* clean W(110) surface versus an a-SiO2 surface with 4.1 OH groups per nm², initial uptake of HfCl4 after the inhibitor pyrrole (100 Pa; a full layer wherever it stays), partial pressure of the precursor: 10 Pa: transition-state theory on r²SCAN+rVV10 (no better than guessing on published processes) (remark: this method missed its lab check on sticking probabilities; first steps on ideal surfaces, not a film's selectivity; one patch of a glass that a learned potential made; the slab has a lower form; this approach missed its lab check on selectivity; uptake on SiO2 is rough; uptake on W(110) may be too low) log10[uptake rate on W(110) / uptake rate on SiO2] at 150 °C -10.0, log10[uptake rate on W(110) / uptake rate on SiO2] at 250 °C -9.1, log10[uptake rate on W(110) / uptake rate on SiO2] at 350 °C -8.5
* alpha-quartz SiO2 (space group P3221), Zn on Si's site, in its lowest form at each charge: HSEsol (remark: depends on the cell's size; not checked against measurements) minimum principal component of the elastic dipole tensor for q = 0 (positive = expansive) -10.2 eV, intermediate principal elastic dipole component, charge 0 (sign convention: positive = expansive) 7.3 eV, maximum eigenvalue of the elastic dipole tensor P_ij for q = 0 (positive = expansive) 16.3 eV
* gas-phase ion-pair formation e⁻ + nBuSH → CH3CH2CH2CH2S⁺ (rearranged) + H⁻ + e⁻, parent molecule: 1-butanethiol: B2GP-PLYP-D3(BJ)//ωB97X-D3(BJ) (remark: not checked against measurements) 0 K thermochemical limit for the reaction 9.23 eV
* glassy Ga2O3, O atom (bonded to 3 Ga; 2.96 Å from the defect) (the lower in coupling of 2 such) at an O vacancy (charge 0; the missing O was bonded to 3 Ga; nearest metals Ga at 1.2 Å, Ga at 1.9 Å, Ga at 2.5 Å, Ga at 3.3 Å and Ga at 3.4 Å): HSE06 on r²SCAN geometries (remark: such values missed their lab check; a learned potential made the glass; includes a lasting rearrangement of the glass) NQCC C_Q for ¹⁷O 5.47 MHz
* one additional Mg atom in an amorphous SiO2 network carrying one OH group per six Si atoms, charge state 0, ground-state site in each structural model, averaged over models: r2SCAN (remark: this method missed its lab check; the glass is a bond-switching model) d_min(Mg–X), X = any neighbouring atom 1.82 Å
* amorphous In-Ga oxide (In:Ga = 1:2), O atom (neighbours Ga at 1.83 Å (which has 4 O), Ga at 1.87 Å (3 O), Ga at 1.92 Å (4 O); 3.03 Å from the defect) at an O vacancy (charge +1; the missing O was bonded to 2 In and 2 Ga; nearest metals Ga at 1.8 Å, In at 2.1 Å, In at 2.2 Å, Ga at 2.5 Å and Ga at 3.8 Å): r2SCAN (remark: not checked against measurements; a learned potential made the glass; this form is never the stable one in HSE06) one-third of the trace of the ¹⁷O hyperfine tensor -38.2 MHz, smallest-magnitude ¹⁷O A-tensor principal component -23.1 MHz, ¹⁷O hyperfine tensor eigenvalue of second-largest magnitude -23.3 MHz, largest-magnitude principal value of the ¹⁷O hyperfine tensor -68.1 MHz
* monoclinic HfO4Zr (space group No. 7), C incorporated on the O sublattice paired with an O vacancy defect, polar orthorhombic phase, Hf and Zr in alternate (001) planes, charge 0, on the O site with 2 Zr at 2.03 to 2.16 Å and 1 Hf at 2.13 Å and the O site with 2 Zr at 2.04 to 2.16 Å and 1 Hf at 2.13 Å, atom: O with 2 Hf at 2.09 to 2.15 Å and 1 Zr at 2.10 Å, 2.6 Å from the defect: PBEsol ΔSCF on r²SCAN geometries (remark: such values missed their lab check) oxygen 1s core-electron binding energy minus its value at the same site in the defect-free lattice 0.23 eV, O 1s core-level binding energy shift relative to the average over O sites in the perfect crystal 0.00 eV
* monoclinic GaInO4Zn (space group No. 10), N incorporated on the O sublattice paired with antisite Zn on the Ga sublattice, Ga and Zn ordered in rows, charge +3, C1 symmetry, local vibrational mode: the 3rd highest of 3, mostly of atoms other than the defect's N: PBEsol at r²SCAN's lattice (remark: its lab check passed, but had no case like this; may lie within the host's longitudinal optical band) harmonic frequency ω 719 cm-1
* clean Si(100)-p(2×2) (buckled dimers) + 0.8 HF/nm², recoil ejection of F from the surface, topmost F, bonded to 1 surface Si atom, initial velocity along the outward normal, 1.18 nm² supercell, T = 0 K: r²SCAN+rVV10 on r²SCAN geometries (remark: the same calculation in r2SCAN missed its lab check on differences between elements' cohesive energies) frozen-geometry removal energy E_rem of neutral F 5.83 eV
* the aqueous equilibrium [Zr(OH)4(H2O)2] + C2H5NO2 ⇌ [Zr(C2H4NO2)(OH)3(H2O)] + 2 H2O, ligand, in any protonation state: acetohydroxamate: ωB97M-V/SMD//B3LYP-D4 with no outer waters (remark: not checked against measurements, and ωB97M-V/SMD's mean absolute error on binding constants is 8.1 log units) logarithm of the equilibrium constant (log_10 K) at 25 °C 9.4, standard Gibbs energy of reaction (Δ_rG°) at 25 °C -53.9 kJ/mol
* the aqueous conversion of [Ta(C5H7O2)(OH)4] (octahedral, singlet, ligand bound by 2 carbonyl O) to [Ta(C5H7O2)(OH)4(H2O)] (pentagonal bipyramidal, singlet, ligand bound by 2 carbonyl O), balanced by liquid water; ligand, in any protonation state: acetylacetonate: LC-ωPBE-D3(BJ)/SMD//B3LYP-D4 with no outer waters (remark: not checked against measurements) standard Gibbs energy change at 25 °C 40.8 kJ/mol
* *Mo(NH3)Cl5 → *MoCl5 + *NH3 on β-Mo2N(001) (Mo/N-terminated): r²SCAN+rVV10//rev-vdW-DF2 (remark: the same calculation in rev-vdW-DF2 missed its lab check; may include the slab's own magnetism; only an estimate, as no saddle converged) E_TS − E_IS, with the adsorbed reactant as initial state 0.78 eV